First-principles data

Task: estimate the ωB97X-D3(BJ) result for gaseous XeF2 (name: xenon difluoride).
Answer: Hirshfeld charge of the xenon atom 0.58 e and Hirshfeld charge on each F atom -0.29 e